Calculated properties

compound; space group; method; result
lithium pyrophosphate; P-1; DFT-r2SCAN; "bulk over shear modulus 1.81; longitudinal sound speed 6.55 km/s; transverse sound speed 3.69 km/s; mean sound speed 4.11 km/s; Debye temperature 552 K; minimum lattice thermal conductivity 1.6 W/(m K)"
SrIrPdGa2; P4/nmm; DFT-r2SCAN; "shear modulus 34.2 GPa; Young's modulus 91.8 GPa; Poisson ratio 0.34; density 8.96 g/cm³; hydrostatic bulk modulus 98.3 GPa; universal anisotropy index 0.15"
Tl5Mg3Cl12; P-62m; r2SCAN+rVV10; "nearest neighbours (Mg–Cl) 2.51 Å; nearest neighbours (Tl–Cl) 3.06 Å"
manganese fluorosilicate; P2_1/c; r2SCAN+U; "mean Bader charge (Mn) 1.72 e; mean Bader charge (Si) 3.42 e; mean Bader charge (F) -0.86 e"
Cs3Mn2Br8; R-3m; r2SCAN+U+rVV10; "plasma frequency 1.01 eV; rms Fermi velocity 1.44 ×10⁵ m/s; resistivity times mean free path 79.8 ×10⁻¹⁶ Ω m²; lowest plasma frequency 0.15 eV; highest plasma frequency 1.23 eV; resistivity times mean free path along best axis 53.9 ×10⁻¹⁶ Ω m²"
ordered Hg0.75Cd0.25S; Pmn2_1; GW (G₀W₀@HSE06); calculated band gap 1.14 eV
In2S3; Fddd; r2SCAN + spin-orbit coupling; "valence spin splitting 0.00 meV; valence spin splitting coefficient α 0.00 eV Å; conduction spin splitting 0.00 meV; conduction spin splitting coefficient α 0.00 eV Å"
K3Sr2RhO6; C2/m; DFT-r2SCAN; net moment 0.00 μB per atom